Simulation summary

a-La0.39Hf0.33Zr0.28O0.847N0.639 by r2SCAN+rVV10 (remark: a learned potential made the glass; this method failed its lab check; its conductivities tend to be low) → κ_AF(600 K) 0.844 W m⁻¹ K⁻¹
amorphous Hf75Ti25 oxide by r2SCAN+rVV10 (remark: a learned potential made the glass; this method failed its lab check; its conductivities tend to be low) → κ_AF(100 K) 0.406 W m⁻¹ K⁻¹, κ_AF(150 K) 0.575 W m⁻¹ K⁻¹, κ_AF(200 K) 0.706 W m⁻¹ K⁻¹, κ_AF(250 K) 0.802 W m⁻¹ K⁻¹, κ_AF(400 K) 0.961 W m⁻¹ K⁻¹, κ_AF(500 K) 1.01 W m⁻¹ K⁻¹